First-principles data

[r²SCAN] tetragonal SrPa4O10 (#139): average interband contribution to Im(ε) in the 800–2500 nm range = 5.7
[r2SCAN+rVV10] triclinic C8H14CdO12 (#2): mean Bader basin volume V_Bader of Cd = 14.6 Å3, mean Bader basin volume V_Bader of H = 2.9 Å3, mean Bader basin volume V_Bader of C = 8.1 Å3, mean Bader basin volume V_Bader of O = 16.3 Å3
[r2SCAN+SOC] (ClO2)SbF6 (P2/c): magnitude of the valence-band spin splitting = 0.00 meV, k-linear spin-splitting coefficient of the valence band = 0.00 eV Å, magnitude of the conduction-band spin splitting = 0.00 meV, spin-splitting coefficient α for conduction electrons = 0.00 eV Å
[r²SCAN] orthorhombic HfTaW14 (#65): colour parameter L* = 79, CIELAB red-green coordinate a* = 2, color parameter b* = 3, CIE 1976 a,b chroma = 3
[HSE] Rb3V(PO4)2 (P-3m1): calculated smallest direct gap = 3.19 eV
[r2SCAN+rVV10] monoclinic TlBaPS4 (#11): mean Bader basin volume V_Bader of Tl = 31.4 Å3, mean Bader basin volume V_Bader of Ba = 26.0 Å3, mean Bader basin volume V_Bader of P = 9.9 Å3, mean Bader basin volume V_Bader of S = 29.8 Å3
[r²SCAN] cubic La6Mg22Al (#225): ε″ (interband, 3 eV) = 11, ε″ (interband, 5 eV) = 2.9
[r²SCAN] monoclinic MgTaPd4 (#12): total DOS at the Fermi energy calculated with SOC = 0.49 per eV per atom
[r²SCAN] orthorhombic Ti3GeC (#63): colour parameter L* = 73, CIELAB red-green coordinate a* = 0.00, color parameter b* = -1, CIE 1976 a,b chroma = 1
[r²SCAN] rhombohedral CeZr2N4 (#166): convex hull distance ΔE_hull = 41 meV per atom, cohesive energy of the solid = 6.65 eV/atom, mass density = 6.79 g/cc
[r²SCAN] tetragonal La5PdGa4 (#123): La 5d orbital occupancy per atom = 2.2, lanthanum 5d band centre (filled states only, Fermi level at zero) = -1.99 eV, La 4f orbital occupancy per atom = 0.2, lanthanum 4f band centre (filled states only, Fermi level at zero) = -1.24 eV, Pd 4d orbital occupancy per atom = 9.2, palladium 4d band centre (filled states only, Fermi level at zero) = -3.19 eV
[r²SCAN] Rb2TiO3 (Cmcm): c-axis electron effective mass = 1.1 m₀, conduction-band effective mass along a = 2.9 m₀, effective electron mass in the b direction = 6.3 m₀
[r2SCAN+rVV10] orthorhombic K3Na2I5 (#71): electron effective mass = 0.32 m₀
[r2SCAN+U] triclinic La2MgMoO6 (#2): mean Bader basin volume V_Bader of La = 18.0 Å3, mean Bader basin volume V_Bader of Mg = 4.4 Å3, mean Bader basin volume V_Bader of Mo = 10.1 Å3, mean Bader basin volume V_Bader of O = 12.7 Å3
[r²SCAN] tetragonal LaY12In3 (#123): La 5d orbital occupancy per atom = 2.7, lanthanum 5d band centre (filled states only, Fermi level at zero) = -1.02 eV, La 4f orbital occupancy per atom = 0.1, lanthanum 4f band centre (filled states only, Fermi level at zero) = -0.56 eV, Y 4d orbital occupancy per atom = 2.0, yttrium 4d band centre (filled states only, Fermi level at zero) = -1.12 eV
[r²SCAN] hexagonal ScPtSi (#189): total DOS at the Fermi energy calculated with SOC = 0.39 per eV per atom, cohesion energy calculated with SO coupling = 5.81 eV/atom
[HSE] Tl2WO4 (P-3m1): calculated band gap = 4.2 eV
[r²SCAN] orthorhombic Pt6Cu5Au (#71): total DOS at the Fermi energy calculated with SOC = 0.77 per eV per atom
[r²SCAN] NaAgCu2Cl4 (I-42m): energy offset between the first and second valence bands = 0.00 eV
[r2SCAN+U] monoclinic Ca5MnO6 (#12): net magnetic moment μ = 0.0 Bohr magnetons per atom
[r2SCAN+rVV10] monoclinic Ba2AcAg5Se6 (#12): enthalpy of formation = -1.2 eV/atom
[r²SCAN] W2RuIr5 (Amm2): 5d-projected local density of states at the Fermi level per eV per tungsten atom = 0.39, 4d-projected local density of states at the Fermi level per eV per ruthenium atom = 0.50, 5d-projected local density of states at the Fermi level per eV per iridium atom = 0.42
[r²SCAN] triclinic Pd2Pt4Sn (#1): shortest Pt–Pt bond length = 2.72 Å, shortest Pd–Pd bond length = 2.75 Å, shortest Pt–Sn bond length = 2.75 Å, shortest Pd–Sn bond length = 2.76 Å
[r²SCAN] Ta6Ru5Rh (C2/m): colour parameter L* = 80, CIELAB red-green coordinate a* = 0.00, color parameter b* = -1, CIE 1976 a,b chroma = 1